DFT results

GAM gives a neutral Vac_{Se} center (site 2 of 2) in As2 S1 Se3 Sn6 (P-1) (36-atom cell, from the pure elements) (remark: doubtful: it includes the strain energy of another functional's geometry) a formation energy of 0.2 eV. PBEsol predicts that a neutral Ba vacancy (13-fold site) in Ba5Bi2O2 (P4/mmm) (36-atom cell) (remark: doubtful) has a net spin moment of the cell of 0.225 μB and a largest spin moment on one atom of 0.020 μB. N12 predicts that a H_{O} center in zircon-type lutetium vanadate (I4_1/amd) (1 in 24) has a net spin moment of the cell of 1 μB and a largest spin moment on one atom of 0.806 μB. HSE06 predicts that the (010) surface of PtNi2Cu3 (Cm) (3.9 Å film) (remark: doubtful) has a spin polarisation near the Fermi level of -3.51 %. HSEsol predicts that Au2 K2 Te4 Th1(100) (C2/m) (8.1 Å film) has a calculated smallest direct gap of 1.093 eV. WC gives the (100) surface of Sr2Pd2Ag (P4/mbm) (11.1 Å film) a work function of 1.7 eV. r²SCAN gives Ba1 In4 O8 Pb1 (P2/m) a density of 6.646 g/cm³, a mean distance to the nearest neighbour of 2.126 Å, a lattice constant a of 6.565 Å, a lattice constant b of 3.797 Å, a lattice constant c of 9.586 Å and a β of the conventional cell of 103.0 °. r2SCAN+SOC gives B1 Ba2 Ge2 Ir2(010) (C2/m) (8.6 Å film) a density of states within about 0.2 eV of the Fermi level of 0.450 states/eV per atom. r2SCAN+rVV10 gives a N_{O} center (site 1 of 3) in calcium selenate (Cmce) (1 in 16) a substitution energy of 4.8 eV. r2SCAN+D3(BJ) gives Zr2NbSe6 (C2/m) a mean spacing of the layers of 6.333 Å. PET-OMat-S (machine-learned potential) gives Pd2 Sn1 Ti1(100) (I4/mmm) (4.3 Å film) a surface energy of 1.2 J/m². WC gives Al4 In1 P1 Sb4(100) (I-4) (14.4 Å film) (remark: doubtful: it includes the strain energy of another functional's geometry) a surface energy of 0.9 J/m². r²SCAN predicts that Co3 Fe5 Pd2(101) (P4/mmm) (10.8 Å film) has a surface energy of 2.4 J/m². MS-B86bl gives Cu1 Ga2 Ni1 Zr8 (P422) a formation energy of -0.4 eV per atom. TM predicts that Al1 Ga2 In1 O6(11-20) (R-3) (7.8 Å film) has an electron affinity of 5.0 eV. SG4 gives a Ta_{V} center in Ge1 Si1 Ti2 V2 (P4mm) (1 in 8) (remark: doubtful: it includes the strain energy of another functional's geometry) a substitution energy of 0.5 eV. LDA gives C substituting for N in Sc3SnN2 (P63/mmc) (1 in 12) a density of states within about 0.4 eV of the Fermi level of 0.265 states/eV per atom. PBEsol predicts that As substituting for Te (next to 4 Hg) in HgZnSTe (P-4m2) (1 in 8) (remark: doubtful) has a net spin moment of the cell of 0.261 μB and a largest spin moment on one atom of 0.060 μB. PBEsol gives Cd1 Se2 Te3 Zn4 (Cm) a formation energy of -0.5 eV per atom. r²SCAN predicts that Ge3 Hf3 V2 (P6_3/mcm) has a density of states within about 0.4 eV of the Fermi level of 0.559 states/eV per atom. r²SCAN gives a Si_{Ga} center (4-fold site) in Ga4 O8 V1 (C2/m) (1 in 8) a lattice constant a of 12.19 Å, a lattice constant b of 2.981 Å, a lattice constant c of 9.483 Å, a mean distance from the doped site to its 4 nearest neighbours of 1.648 Å and a change in volume per atom of -0.586 %. HSE06 predicts that Al1 N4 Nb1 W2(11-20) (P3m1) (6.0 Å film) has a calculated smallest direct gap of 0.477 eV. PBEsol predicts that Se1 Te4 Zn5 (I-4m2) has a hole mass (harmonic mean over directions) of 0.193 m_e, a shear modulus (Hill average) of 24.80 GPa, a Young's modulus (Hill average) of 64.32 GPa, an elastic constant C11 of 92.18 GPa and an elastic constant C12 of 24.86 GPa. OFR2 gives Ge3SeS2 (Ima2) (remark: doubtful: it includes the strain energy of another functional's geometry) an energy of mixing from GeS and GeSe in the Amm2 structure of 2.383 meV/atom. r2SCAN+SOC predicts that a (11-20) film of Y2C (about 7 Å thick, with La for the outermost Y) has a calculated band gap of 0.0 eV. SG4 gives L10 VIr (P4/mmm) a density of states within about 0.4 eV of the Fermi level of 1.080 states/eV per atom. r²SCAN gives monoclinic V6C5 (C2/m) a shortest distance between two atoms of 1.917 Å. PBEsol gives the (010) surface of TiNbAl6 (C2/m) (9.5 Å film) a work function of 4.4 eV. revPBE0 gives a neutral Vac_{Al} center (site 1 of 5) in Al7 In1 N8 (Cm) (32-atom cell) (remark: doubtful: the moment doesn't fit the electron count, so bands are partly filled on this k-mesh) a calculated widest gap near the Fermi level of 1.618 eV, a calculated gap between filled and empty levels of 0.000 eV, a net spin moment of the cell of 1.5 μB and a largest spin moment on one atom of 0.543 μB. LAK gives a neutral Ti-on-Ni antisite in TiRuNiAl (F-43m) (32-atom cell, from the pure elements) (remark: doubtful: it includes the strain energy of another functional's geometry) a formation energy of 1.0 eV. vdW-DF2 predicts that Ir substituting for V in WV2O6 (P42/mnm) (1 in 8) has a density of states within about 0.4 eV of the Fermi level of 0.420 states/eV per atom, a spin polarisation near the Fermi level of 81.47 %, a net spin moment of the cell of 13.8 μB and a largest spin moment on one atom of 1.742 μB. HSE06 gives a neutral Pd vacancy (6-fold site) in Sr3Pd7Si2 (C2/m) (36-atom cell, from the pure elements) (remark: doubtful: it includes the strain energy of another functional's geometry) a formation energy of 2.1 eV.